We ran DFT (r2SCAN) on an In atom (bonded to 5 O; 3.33 Å from the defect) at an O vacancy (charge 0; the missing O was bonded to 1 In and 2 Ga; nearest metals Ga at 1.7 Å, In at 1.9 Å, Ga at 2.4 Å, In at 3.3 Å and Ga at 3.4 Å) in amorphous InGaZnO₄ generated with a cooling rate of 3 K/ps (remark: not checked against measurements; a learned potential made the glass; with the core hole its sign may differ) and found that its initial-state In 1s binding energy relative to the average for indium in the defect-free film is 0.13 eV and its initial-state indium 1s core-electron binding energy minus that of the same atom without the defect is -0.15 eV.